Computed values

Crystal, System, Method, Remark, Result
"Zn interface diffusion at the Cu(111) ∥ TaN(0001) CSL interface (WC-type TaN, Ta termination)", "domain-matched at 4:3 surface unit cells, 30° twist, TaN carrying strains of -0.6% and -0.6%", PBEsol, the same calculation in r2SCAN missed its lab check; an idealized interface, "relative energy of substitutional Zn, referenced to the most stable Zn state there 0.00 eV; ΔE(Zn_Cu–V_Cu) vs. the lowest-energy Zn configuration there 0.68 eV"
zinc diffusion along the coincidence-site-lattice interface between iridium (111) and titanium-terminated TiN(111), "domain-matched at 16:13 surface unit cells, 13.9° twist, TiN carrying strains of 0.8% and 0.8%", RPBE, the same calculation in r2SCAN missed its lab check; an idealized interface, "relative energy of substitutional Zn, referenced to the most stable Zn state there 0.00 eV"